Simulation summary

| compound | space group | case | lab value | method | result |
|---|---|---|---|---|---|
| monoclinic Sc3In3Ga2N8 | P2/m | biaxially strained by +2.4% in the (010) plane | - | HSE06 | calculated minimum direct energy gap 2.286 eV |
| orthorhombic RbSc2Cl7 | Cmmm | - | - | HSE06 | calculated minimum direct energy gap 3.886 eV |
| stannite-type Cu2HgSiTe4 | - | uniaxially strained by +0.8% along [100] | - | PBE0+SOC | calculated minimum direct energy gap 1.237 eV; strain energy per atom 0.242 meV/atom; applied uniaxial stress (σ > 0 for tension) 0.351 GPa |
| rhombohedral CsRbSn2O3 | R-3m | 4.5 GPa | - | GW (G0W0 from HSE06) | calculated minimum direct energy gap 1.891 eV |
| orthorhombic SbNS2Cl6 | Immm | 2 GPa | - | HISS | calculated minimum direct energy gap 3.152 eV |
| beta-Si3N4 | P63/m | shear strain of +1.12% between the [0001] and [1-100] directions | unstrained Si3N4 (c (cubic), Fd-3m): band gap 4.8 eV | DD-RSH-CAM | calculated minimum direct energy gap 7.231 eV |
| CdHgZn3S3Te2 | Cm | - | - | r2SCAN | calculated minimum direct energy gap 0.788 eV |
| orthorhombic Zn6SeSTe4 | I222 | biaxially strained by -2.4% in the (010) plane | - | MS-PBEl | calculated minimum direct energy gap 0.580 eV |
| trigonal HfSSe | P3m1 | - | - | WC | calculated minimum direct energy gap 0.946 eV |
| KBaSrO6I | R3 | - | - | HSE06 | calculated minimum direct energy gap 4.024 eV |
| rhombohedral ThCdNAs | R-3m | - | - | revPBE0+SOC | calculated minimum direct energy gap 1.768 eV; G_H 49.48 GPa; Young's modulus E in the Hill approximation 125.2 GPa; C11 158.5 GPa; C12 67.03 GPa; C13 51.49 GPa |
| rhombohedral InAlO3 | R3m | uniaxial ε_[11-20] = +1.5%, ε_⊥ = 0 | - | HSE06 | calculated minimum direct energy gap 4.023 eV |
| tetragonal InGa2P3 | I-4m2 | - | - | HSEsol | calculated minimum direct energy gap 1.987 eV |
| tetragonal CsTlSe | P4/nmm | - | - | sX-LDA | calculated minimum direct energy gap 1.147 eV; hole effective mass (harmonic mean over directions) 1.158 m_0 |
| Sr4ZnO5 | I4/mmm | - | - | r2SCAN0+SOC | calculated minimum direct energy gap 4.960 eV |
| rhombohedral KTlPb2Cl6 | R3 | - | - | r2SCANh | calculated minimum direct energy gap 4.097 eV |
| MgZn5Te6 | P3m1 | - | - | GW (G0W0 from PBEsol) | calculated minimum direct energy gap 2.204 eV |
| KRbAg2O4 | Amm2 | at 7.5 GPa | - | r2SCAN0 | calculated minimum direct energy gap 3.760 eV |
| Ge2N2O | Cmc21 | +3% uniaxial strain along [010], other dimensions held | - | PBEsol+D3(BJ) | calculated minimum direct energy gap 2.766 eV |
| tetragonal BaMgO2 | P4/nmm | - | - | AM05 | calculated minimum direct energy gap 2.905 eV |
| tetragonal MgS | P42/mnm | lattice fixed to that of MgSe | - | HISS | calculated minimum direct energy gap 4.346 eV |
| monoclinic Be2Cd2ZnHgS6 | Cm | - | - | HSE06 | calculated minimum direct energy gap 2.355 eV |
| rhombohedral Sc2PbTiO6 | R3 | biaxially strained by +2.4% in the (0001) plane | - | DD-r2SCANH | calculated minimum direct energy gap 4.378 eV |
| triclinic Cs2Hg3Sn2S8 | P-1 | - | - | HSE06 | calculated minimum direct energy gap 2.795 eV |